Compound & Case & Functional & Remark & Adsorption energy before reaction (negative if bound) [eV] \\
\hline
clean Ge(001)-(2×1) & reaction InCl3(g) → InCl2* + Cl* (dissociative adsorption; the two halves go to neighbouring atoms of two dimers in one row) at whichever two nearby dimer atoms give the lowest path (bare Ge and bare Ge), 2.56 nm² cell & rev-vdW-DF2//r2SCAN+rVV10 & not checked against measurements & -2.43 \\